DFT results

## lanthanum scandium oxide La3ScO6 (space group R-3, rhombohedral)
r²SCAN shifted to the HSE06 gap results
static index of refraction (electronic only): 1.96
ion-clamped dielectric constant: 3.84
index of refraction at 589 nm: 2.00
birefringence in the long-wavelength limit: 0.019
Δn(589 nm): 0.020
Abbe number (νd): 39

## potassium tin selenide K2SnSe3 (space group P-1, triclinic)
r²SCAN+rVV10 shifted to the HSE06 gap results
static index of refraction (electronic only): 2.18
ion-clamped dielectric constant: 4.75
index of refraction at 589 nm: 2.35
birefringence in the long-wavelength limit: 0.133
Δn(589 nm): 0.141
direct absorption onset at α = 1 μm⁻¹: 2.67 eV